{"formula": "β-gallium selenide", "sg": "P63/mmc, No. 194", "xc": "r²SCAN+rVV10", "total magnetic moment per atom [μB per atom]": 0.00}
{"formula": "Bi2MnSnS6", "sg": "P21/c, No. 14", "xc": "r²SCAN+rVV10", "total magnetic moment per atom [μB per atom]": 0.00}
{"formula": "AuTaO4", "sg": "P42/mcm, No. 132", "xc": "DFT (r2SCAN)", "total magnetic moment per atom [μB per atom]": 0.00}
{"formula": "tetragonal Nb5Ge3", "xc": "DFT (r2SCAN)", "total magnetic moment per atom [μB per atom]": 0.00}
{"formula": "vanadyl arsenate (VO(AsO4))", "sg": "Cc, No. 9", "xc": "DFT (r2SCAN)", "total magnetic moment per atom [μB per atom]": 0.00}
{"formula": "Ti6Mn6Fe3Ga2Si", "sg": "C2/m, No. 12", "xc": "DFT (r2SCAN)", "total magnetic moment per atom [μB per atom]": 0.79}
{"formula": "SnS(P2S6)", "sg": "P1", "xc": "r²SCAN+rVV10", "total magnetic moment per atom [μB per atom]": 0.00}
{"formula": "Sb2F5", "sg": "Pnnm, No. 58", "xc": "r²SCAN+rVV10", "total magnetic moment per atom [μB per atom]": 0.00}
{"formula": "Cr2SiBi", "sg": "P-1, No. 2", "xc": "r²SCAN+rVV10", "remark": "the magnetic order is undecided", "total magnetic moment per atom [μB per atom]": 0.00}
{"formula": "MoAgAsS", "sg": "P63mc, No. 186", "xc": "DFT (r2SCAN)", "total magnetic moment per atom [μB per atom]": 0.00}
{"formula": "SrAcFeTaO6", "sg": "P1", "xc": "r²SCAN+U", "total magnetic moment per atom [μB per atom]": 0.00}
{"formula": "Fe4In4Th8As3PO20", "sg": "P4mm, No. 99", "xc": "DFT (r2SCAN)", "total magnetic moment per atom [μB per atom]": 0.00}
{"formula": "Ba2CuZrN3", "sg": "Cmme", "xc": "DFT (r2SCAN)", "total magnetic moment per atom [μB per atom]": 0.00}
{"formula": "ordered Ge0.4Si0.6Se", "sg": "C222, No. 21", "xc": "r²SCAN+rVV10", "total magnetic moment per atom [μB per atom]": 0.00}
{"formula": "NiZn2Al", "sg": "P3m1, No. 156", "xc": "DFT (r2SCAN)", "total magnetic moment per atom [μB per atom]": 0.00}
{"formula": "K3CoTa4Si2O17", "sg": "C2/m, No. 12", "xc": "DFT (r2SCAN)", "total magnetic moment per atom [μB per atom]": 0.00}